HSE06 hybrid DFT run on Ta2NiTe6 (C2/m) finished: theoretical band gap with spin-orbit coupling = 0.00 eV
r²SCAN+rVV10 run on EuGdSe2 (R-3m) finished: colour CIELAB (L*) = 51, colour CIELAB (a*) = 19, colour CIELAB (b*) = 21, colour CIELAB (C*) = 29
r2SCAN meta-GGA run on BaLa3(BO3)4 (R32) finished: states at the Fermi level per eV per atom of its element (Ba 5d) = 0.084, states at the Fermi level per eV per atom of its element (La 5d) = 0.074, states at the Fermi level per eV per atom of its element (La 4f) = 0.071, states at the Fermi level per eV per atom of its element (B 2p) = 0.004, states at the Fermi level per eV per atom of its element (O 2p) = 0.84
r²SCAN+rVV10 run on TlSr2PuBr8 (P2/m) finished: net magnetic moment = 0.4 μB/atom